Simulation summary

AlMe3 adsorbed on bare Si(100), with buckled dimers (p(2×2)), coverage 0.85 per nm², reacted: split into AlC2H6 (on Si) and CH3 (on Si), 1 Al-C bond opened / HSE06-D3//r2SCAN+rVV10 (remark: the same calculation in r2SCAN+rVV10 missed its lab check) / reactive adsorption energy (against half a free Al2Me6 molecule): -2.36 eV
AlMe3 adsorbed on bare β-Si3N4(10-10), coverage 0.76 per nm², reacted: split into AlCH3 (on N) and 2 × CH3 (on Si), 2 Al-C bonds opened / r2SCAN+rVV10 (remark: not checked against measurements) / reactive adsorption energy (against half a free Al2Me6 molecule): -7.75 eV